* Ta2InSe2S2 (space group Cm), neutral Se vacancy, 35-atom cell: DFT-PBEsol near-Fermi-level density of states (DOS, window half-width ≈ 0.4 eV) 0.431 states/eV per atom
* Hf$_2$MoPt (space group Fm$\bar{3}$m), zinc-for-platinum substitution, 1 in 8: DFT-PBEsol near-Fermi-level density of states (DOS, window half-width ≈ 0.4 eV) 0.443 states/eV per atom
* WRuNiSi3 (space group R3m), (11-20) surface, 7.8 Å film: DFT-PBEsol work function Φ 4.8 eV
* Ag$_5$AuCu$_{10}$ (space group Immm): DFT-r2SCAN volume per atom 14 Å^3/atom
* (101)-oriented Pd$_4$VW surface (space group P4/mmm), 10.6 Å film: N12 net magnetic moment μ 0.1 μB per atom
* Ag$_2$MgS$_4$Si (space group I$\bar{4}$2m): optB88-vdW E$_f$ -0.8 eV per atom
* Co$_4$Pt$_2$TaTi (space group Pmm2), neutral cobalt monovacancy (site 1 of 4), 32-atom cell, from the pure elements: MACE-MPA-0 (machine-learned potential) energy of formation 1.9 eV
* yttrium hexaboride (space group Pm$\bar{3}$m), bromine-for-boron substitution, 1 in 24: DFT-HSE06 energy of substitution 6.2 eV
* (100)-oriented Au$_3$CuIn surface (space group Pmmn), 8.3 Å film: DFT-HSE06 work function Φ 4.4 eV
* SnTe$_2$Zn (space group P6$_3$mc), 2D form, 2 layers: optB86b-vdW (remark: doubtful) E$_{vac}$ − E$_{CBM}$ 5.4 eV
* (001)-oriented C54 titanium digermanide surface, 4.4 Å film: r2SCAN+rVV10 work function Φ 3.8 eV
* K4Au7Ge2 (space group R-3m), Al substituting for Ge, 1 in 4: DFT-r2SCAN near-Fermi-level density of states (DOS, window half-width ≈ 0.4 eV) 0.233 states/eV per atom